Calculated properties

Within HSE06 hybrid DFT, Sn replacing S in galena (lead monosulfide) is found to have a r_min(Sn–S), charge state q = +4 of 2.56 Å, an off-centre displacement of the Sn atom at charge +4 of 2.13 Å, a r_min(Sn–Pb), charge state q = -2 of 2.95 Å and an off-centre displacement of the Sn atom at charge -2 of 0.00 Å.